{"formula": "AgBr3ClGa", "sg": "P1", "xc": "DFT (r2SCAN)", "bulk modulus [GPa]": 8}